{"formula": "regular Si-Si bond adjacent to the SiO2-on-relaxed-Si0.25Ge0.75(001) interface", "case": "0.7 Å into the Si0.25Ge0.75 from interface 2, total charge 0, reaction: Si-Si + HF → Si-F + H-Si", "xc": "hybrid DFT (HSE06)", "remark": "one path at one site in one model; not checked against measurements", "energy of the initial state relative to the neutral site alone and HF in the gas [eV]": 0.02, "energy of the transition state relative to the neutral site alone and HF in the gas [eV]": 1.86, "energy of the final state relative to the neutral site alone and HF in the gas [eV]": 0.07}